Q: What does r²SCAN give for CuZr2N3 (space group P6_3/mmc, no. 194)?
A: The formation energy from the elements is -1.37 eV per atom.

Task: estimate the r2SCAN+rVV10 result for TiAgAu2P5 (space group Pm).
Answer: formation energy from the elements -0.29 eV per atom

Q: What does r2SCAN+U give for Li2FeF4 (space group P4_2/mnm, no. 136)?
A: The formation energy from the elements is -2.78 eV per atom.

Q: What does r2SCAN+U give for Cu8Cr4Ge7O24 (space group P-3m1, no. 164)?
A: The formation energy from the elements is -1.58 eV per atom.

Task: estimate the r²SCAN result for ScZrPt6 (space group R-3m).
Answer: formation energy from the elements -1.13 eV per atom

Task: estimate the r2SCAN+U+rVV10 result for V2MoO7 (space group Fmmm, no. 69).
Answer: formation energy from the elements -2.19 eV per atom

Q: What does r2SCAN+U give for CuNi2CrO6 (space group P-1, no. 2)?
A: The formation energy from the elements is -1.29 eV per atom.

Task: estimate the r2SCAN+U+rVV10 result for CoSn2O2F3 (space group P2_1/c, no. 14).
Answer: formation energy from the elements -2.05 eV per atom

Task: estimate the r²SCAN result for ThTcSi (space group P4/nmm, no. 129).
Answer: formation energy from the elements -0.66 eV per atom

Q: What does HSE give for Cu10W8O29 (space group C2/m, no. 12)?
A: The formation energy from the elements is -1.59 eV per atom.

Task: estimate the r²SCAN result for BaTeO2(SO4) (space group P21).
Answer: formation energy from the elements -1.92 eV per atom

Task: estimate the r²SCAN result for ScNbV4In2 (space group P4/mmm, no. 123).
Answer: formation energy from the elements -0.08 eV per atom

Task: estimate the r²SCAN result for MoTcP2 (space group Pmm2, no. 25).
Answer: formation energy from the elements -0.61 eV per atom

Task: estimate the r²SCAN result for α-Zr.
Answer: formation energy from the elements 0.01 eV per atom

Task: estimate the r2SCAN+rVV10 result for cubic Cs3Sb.
Answer: formation energy from the elements -0.57 eV per atom

Task: estimate the r²SCAN result for CaHfGe2 (space group P2_1/m, no. 11).
Answer: formation energy from the elements -0.69 eV per atom